Simulation summary

At the PBEsol ΔSCF on HSE06 geometries level, a Zr atom (bonded to 6 O at 2.02 to 2.32 Å; 2.2 Å from the defect's centre; 6.3 Å into the orthorhombic Hf0.5Zr0.5O2 from the interface) at an O vacancy (charge 0; 4.5 Å into the orthorhombic Hf0.5Zr0.5O2 from the interface) in a stack of o-phase Hf0.5Zr0.5O2(100) on an amorphous SiO2 layer (remark: atoms' shifts narrowly missed their lab check; one small model of the interface; the alloy is an ordered stand-in) shows a Zr 3d CLS vs. the same atom with the defect absent of -0.79 eV, a Zr 3d chemical shift due to initial-state effects, relative to the same atom in the defect-free system of -0.29 eV and a final-state term of ΔE_B(Zr 3d) relative to the same atom in the defect-free model of -0.50 eV.